Simulation summary

PBEsol gives Ca₂P₄SiSn [I-4, no. 82] an electron effective mass of 0.63 electron masses.

PBEsol predicts that MgO₄SnZn [Cm, no. 8] has an electron effective mass of 0.26 electron masses.